Calculated properties

1. trigonal TaGeAs (space group P3_212): PET-OMat-S (machine-learned potential) transverse speed of sound in a polycrystal 2.477 km/s, elastic Debye temperature 321.9 K
2. tetragonal B4P2AsSb (space group P-4m2): DFT-PBEsol transverse speed of sound in a polycrystal 5.209 km/s, elastic Debye temperature 716.8 K
3. Co2Al3 (space group I4/mmm): DFT-PBEsol transverse speed of sound in a polycrystal 4.006 km/s, elastic Debye temperature 578.0 K
4. cubic Co4MnFe3 (space group Im-3m): PET-OMat-S (machine-learned potential) transverse speed of sound in a polycrystal 3.264 km/s, elastic Debye temperature 478.7 K
5. monoclinic CsRb3Br8 (space group Cm): PET-OMat-S+D3(BJ) (machine-learned potential) transverse speed of sound in a polycrystal 0.957 km/s, elastic Debye temperature 92.28 K
6. monoclinic AlGaSTe2 (space group Cc): MACE-MPA-0 (machine-learned potential) transverse speed of sound in a polycrystal 1.869 km/s, elastic Debye temperature 198.1 K
7. orthorhombic WNi2 (space group Immm): DFT (r2SCAN) transverse speed of sound in a polycrystal 2.832 km/s, elastic Debye temperature 410.9 K
8. GaAl3P3Sb (space group Amm2): DFT-PBEsol transverse speed of sound in a polycrystal 3.470 km/s, elastic Debye temperature 407.7 K
9. orthorhombic BaSr3Co2Pd2N2 (space group Fmmm): DFT-PBEsol transverse speed of sound in a polycrystal 2.405 km/s, elastic Debye temperature 293.5 K
10. rhombohedral InAl6P7 (space group R3m): DFT (r2SCAN) transverse speed of sound in a polycrystal 4.188 km/s, elastic Debye temperature 500.7 K
11. monoclinic YScIn2N4 (space group Cm): DFT-PBEsol transverse speed of sound in a polycrystal 3.903 km/s, elastic Debye temperature 553.7 K
12. Al4PN3 (space group Pm-3m): HISS transverse speed of sound in a polycrystal 6.905 km/s, elastic Debye temperature 1046 K
13. orthorhombic Ta2PtPd (space group Cmmm): DFT-PBEsol transverse speed of sound in a polycrystal 2.484 km/s, elastic Debye temperature 329.5 K
14. rhombohedral Ga2Al3N5 (space group R3m): DFT-PBEsol transverse speed of sound in a polycrystal 5.048 km/s, elastic Debye temperature 754.7 K
15. ScAl2F9 (space group P-3m1): SevenNet-l3i5 (machine-learned potential) transverse speed of sound in a polycrystal 4.654 km/s, elastic Debye temperature 646.6 K
16. orthorhombic ScLiGaAl (space group Pmmm): hybrid DFT (HSE06) transverse speed of sound in a polycrystal 3.744 km/s, elastic Debye temperature 476.3 K
17. K2CaI2Br2 (space group Cm): DFT-PBEsol transverse speed of sound in a polycrystal 1.499 km/s, elastic Debye temperature 149.9 K
18. tetragonal CuMn2InTe4 (space group I-42m): B3LYP transverse speed of sound in a polycrystal 1.823 km/s, elastic Debye temperature 189.3 K
19. RbKMgGeO4 (space group I-4): optPBE-vdW transverse speed of sound in a polycrystal 2.488 km/s, elastic Debye temperature 324.9 K
20. orthorhombic GaSeS (space group Pmna): DFT-PBEsol (remark: doubtful: it relaxed to a cell whose proportions differ from the given one's by over 8%) transverse speed of sound in a polycrystal 1.941 km/s, elastic Debye temperature 226.3 K
21. tetragonal CrAg8 (space group I4/mmm): DFT-PBEsol transverse speed of sound in a polycrystal 1.867 km/s, elastic Debye temperature 245.7 K
22. monoclinic Co2NiSi3P6 (space group C2): MACE-MPA-0 (machine-learned potential) transverse speed of sound in a polycrystal 2.517 km/s, elastic Debye temperature 332.5 K
23. Cs3KGaI5 (space group P1): DFT-PBEsol transverse speed of sound in a polycrystal 1.083 km/s, elastic Debye temperature 98.39 K
24. monoclinic CaZn2Ga2N4 (space group Cm): DFT-PBEsol transverse speed of sound in a polycrystal 3.094 km/s, elastic Debye temperature 449.6 K
25. rhombohedral Ba3Ca3BiSb2H3 (space group R32): SevenNet-0 (machine-learned potential) transverse speed of sound in a polycrystal 1.098 km/s, elastic Debye temperature 119.2 K
26. rhombohedral Ba2SrCaBi2Br2 (space group R3m): DFT-PBEsol transverse speed of sound in a polycrystal 1.495 km/s, elastic Debye temperature 146.4 K
27. triclinic Ba4SnGeSeS7 (space group P1): hybrid DFT (HSE06) transverse speed of sound in a polycrystal 1.776 km/s, elastic Debye temperature 189.6 K
28. monoclinic Cd4Mg2Se5Te (space group Cm): DFT-PBEsol transverse speed of sound in a polycrystal 1.684 km/s, elastic Debye temperature 184.9 K
29. orthorhombic Mo2PdIr5 (space group Amm2): PET-OMAD-S (machine-learned potential) transverse speed of sound in a polycrystal 2.901 km/s, elastic Debye temperature 398.0 K
30. orthorhombic Ca2MgTe2S (space group Immm): BEEF-vdW transverse speed of sound in a polycrystal 2.647 km/s, elastic Debye temperature 285.8 K
31. orthorhombic Ca2Fe3CoSi4 (space group C222): PET-OMat-S (machine-learned potential) transverse speed of sound in a polycrystal 3.832 km/s, elastic Debye temperature 508.7 K
32. orthorhombic Ga4AlSb5 (space group Imm2): DFT-PBEsol transverse speed of sound in a polycrystal 2.414 km/s, elastic Debye temperature 260.8 K